| formula | symmetry | system | functional | remark | result |
|---|---|---|---|---|---|
| Mn2Al5(100) slab | P4/mbm | film thickness 13.2 Å | DFT-PBEsol | doubtful: it includes the strain energy of another functional's geometry | surface energy σ 1.86 J/m² |
| tetragonal tungsten silicide | - | Ge_Si center, substituted fraction x = 1/18 | revPBE | - | ΔE_sub 0.80 eV |